{"compound": "hydroxyl-terminated hexagonal La2O3(0001) with a surface OH density of 10.0 nm⁻²", "system": "reaction O-H* + O-Zr(NEtMe)3* → (O)2Zr(NEtMe)2* + HNEtMe (later ligand exchange; following O-H* + Zr(NEtMe)4 → O-Zr(NEtMe)3* + HNEtMe; the grafted Zr is bonded to one O and one OH of the surface), slab model with a 1.20 nm² lateral cell", "method": "r2SCAN+rVV10", "remark": "not checked against measurements", "overall reaction energy, products separated [eV]": 0.31, "reaction energy to the separated products at the best site found [eV]": 0.22, "energy of reaction to the adsorbed products (desorption not included) [eV]": -0.54, "desorption energy of the gaseous product [eV]": 0.85}
{"compound": "surface dissociation step CH3NH2* + * → CH2NH2* + H* on Al/Ru-terminated RuAl(110)", "method": "optB88-vdW//rev-vdW-DF2", "remark": "not checked against measurements", "reaction energy for separately adsorbed reactants and products [eV]": -0.08}